DFT results

- 2H-WS₂ in P6₃/mmc, no. 194, shear strain of +4.5% between the [0001] and [11̄00] directions: HSE06+D3 calculated minimum direct band gap 2.322 eV, strain-induced change in total energy 1.258 meV per atom, shear stress τ 0.451 GPa; vs measured: unstrained WS2 (P63/mmc): smallest direct gap 2.0 eV (300 K, A exciton transition energy, exciton binding not added)
- Cd₂PbRb₂Se₄ in C2/m, no. 12: HLE17 calculated minimum direct band gap 2.450 eV
- Ag₂RbFrTe₂ in P3̄m1, no. 164, at p = 4.5 GPa: HSE06 calculated minimum direct band gap 1.563 eV
- LiHSe in Cc, no. 9, uniaxial strain ε = +1.6% along [001]: PBEsol calculated minimum direct band gap 2.647 eV
- MgCN₂ in R3̄m, no. 166, (112̄0)-plane biaxial strain: +2%, cell clamped out of plane: HSE06 calculated minimum direct band gap 5.864 eV
- GaInBP₃ in Imm2, no. 44: HSE06 calculated minimum direct band gap 1.217 eV
- BiTlSTe in R3m, no. 160: LDA calculated minimum direct band gap 0.215 eV
- GaBP₂ in R3m, no. 160, (101̄0) in-plane biaxial strain of +0.5%: HSE06 calculated minimum direct band gap 2.050 eV
- Mg2Hg4Se5Te in P3m1, on the lattice of Mg2Cd4Se5Te: MGGAC calculated minimum direct band gap 0.234 eV
- K₄H₂ClBr in P2/m, no. 10, (001)-plane biaxial strain: +3%, cell clamped out of plane: DD-RSH-CAM calculated minimum direct band gap 6.574 eV
- IrAsTe in Pmn2₁, no. 31: HSE06 calculated minimum direct band gap 1.909 eV
- In2Te2BrI in Cm: SCAN+rVV10 calculated minimum direct band gap 1.345 eV